When a (11-20)-oriented rhombohedral Ba3Ru2O9 surface (R-3c, #167) (terminated by Ba3O2 over O) is calculated with r2SCAN meta-GGA, the work function Φ is 3.24 eV.

When a (011)-oriented orthorhombic VW2Al surface (Ama2, #40) (terminated by a half-occupied layer of V over VWAl) is calculated with r2SCAN meta-GGA, the work function Φ is 4.13 eV.

We ran r2SCAN meta-GGA on a (100)-oriented monoclinic RhZn13 surface (C2/m, #12) (terminated by Zn over 2 Zn) and found that its work function Φ is 4.35 eV.

When the (100) surface of V3Fe (Pm-3n) (ending in V over V2Fe) is calculated with r2SCAN meta-GGA, the work function Φ is 3.65 eV.

When a (100)-oriented Cu3Au-type TaIr3 surface (terminated by TaIr over 2 Ir) is calculated with r2SCAN meta-GGA, the work function Φ is 5.06 eV.

We ran r2SCAN meta-GGA on the (001) surface of SrRuO3 (C2221) (ending in half a plane of O over SrO, O and Ru) and found that its work function Φ is 3.12 eV. When SrRuO3 (Pnma) is measured, the work function is 5.3 eV (approximate value).

We ran r2SCAN meta-GGA on the (103) surface of YMnRuSi2 (I-4m2) (ending in Ru over Si) and found that its work function Φ is 4.18 eV.

When the (001) surface of MnCo3Ga4 (P4/mmm) (ending in Ga over Co, Ga, Co, Ga and Co) is calculated with r2SCAN meta-GGA, the work function Φ is 3.97 eV.

We ran r2SCAN meta-GGA on a (110)-oriented tetragonal Dy2Au2In surface (P4/mbm, #127) (terminated by a half-occupied layer of In over Dy) and found that its work function Φ is 3.89 eV.

When a (100)-oriented tetragonal Tb5Tl3 surface (I4/mcm, #140) (terminated by Tb over Tl) is calculated with r2SCAN meta-GGA, the work function Φ is 3.49 eV.

When a (0001)-oriented hexagonal Ta2N surface (P-31m, #162) (terminated by N over 3 Ta) is calculated with r2SCAN meta-GGA, the work function Φ is 5.11 eV.

When the (100) surface of GaNb4S8 (F-43m) (ending in 4 S over 2 Nb) is calculated with r2SCAN meta-GGA, the work function Φ is 5.01 eV.

We ran r2SCAN meta-GGA on a (10-12)-oriented hexagonal TbAuGe surface (P63mc, #186) (terminated by Au over Ge and 2 Tb) and found that its work function Φ is 3.70 eV.

When a (100)-oriented orthorhombic Zn2GeAs4 surface (Pnma, #62) (terminated by As over Zn2GeAs) is calculated with r2SCAN meta-GGA, the work function Φ is 5.05 eV.

When a (001)-oriented orthorhombic Ti2Ge3Si surface (Pmma, #51) (terminated by Ge over Ti, pattern: 1 of 2 that end so) is calculated with r2SCAN meta-GGA, the work function Φ is 4.21 eV.

When a (001)-oriented orthorhombic FePd5 surface (Cmmm, #65) (terminated by FePd2 over 3 Pd) is calculated with r2SCAN meta-GGA, the work function Φ is 4.70 eV.

We ran r2SCAN meta-GGA on the (001) surface of CaCo2GeSi (I4mm) (ending in Ge over 2 Co) and found that its work function Φ is 4.64 eV.

When a (100)-oriented monoclinic InIrO4 surface (P21/c, #14) (terminated by a half-occupied layer of O over In) is calculated with r2SCAN meta-GGA, the work function Φ is 5.13 eV.

We ran r2SCAN meta-GGA on a (001)-oriented tetragonal Ca2MgRh4Ge3 surface (P-4m2, #115) (terminated by a half-occupied layer of Ca over Ge) and found that its work function Φ is 2.64 eV.

When the (010) surface of Sc8CoNi2 (C2/m) (ending in Sc8CoNi2 over Sc8CoNi2) is calculated with r2SCAN meta-GGA, the work function Φ is 3.51 eV.

We ran r²SCAN+rVV10 on a (110)-oriented Th3P4-type La3Se4 surface (terminated by a half-occupied layer of Se over La) and found that its work function Φ is 3.30 eV.

When a (0001)-oriented hexagonal TiPdAl surface (P63/mmc, #194) (terminated by a half-occupied layer of Ti over PdAl) is calculated with r2SCAN meta-GGA, the work function Φ is 3.58 eV.

We ran r2SCAN meta-GGA on a (100)-oriented tetragonal V5Sb4 surface (I4/m, #87) (terminated by Sb over V) and found that its work function Φ is 4.57 eV.

We ran r2SCAN meta-GGA on a (0001)-oriented hexagonal MgCr6P4 surface (P-6m2, #187) (terminated by MgCr3P over Cr3P3) and found that its work function Φ is 3.88 eV.

When a (112)-oriented orthorhombic CaPdIn4 surface (Cmcm, #63) (terminated by In over Pd) is calculated with r2SCAN meta-GGA, the work function Φ is 3.94 eV.

We ran r2SCAN meta-GGA on a (0001)-oriented hexagonal NiGe surface (P63/mmc, #194) (terminated by Ge over Ni) and found that its work function Φ is 3.92 eV.

When a (103)-oriented tetragonal SrNi2As2 surface (I4/mmm, #139) (terminated by Ni over As) is calculated with r2SCAN meta-GGA, the work function Φ is 3.77 eV.

We ran r2SCAN meta-GGA on a (0001)-oriented hexagonal ZnMoN2 surface (P63mc, #186) (terminated by N over Mo) and found that its work function Φ is 6.80 eV.

We ran r2SCAN meta-GGA on the (101) surface of Mo3Si4 (I4/mmm) (ending in Si over Mo, Si, Mo, Si and Mo) and found that its work function Φ is 4.47 eV.

We ran r2SCAN meta-GGA on a (001)-oriented monoclinic Zr2NiP surface (P21/m, #11) (terminated by Zr over P) and found that its work function Φ is 2.72 eV.

We ran r2SCAN meta-GGA on a (112)-oriented tetragonal LaAl4 surface (I4/mmm, #139) (terminated by Al over LaAl2) and found that its work function Φ is 3.95 eV.

When a (11-2)-oriented monoclinic La6P2Se3S surface (C2/m, #12) (terminated by La6P2Se3S over La6P2Se3S) is calculated with r²SCAN+rVV10, the work function Φ is 2.41 eV.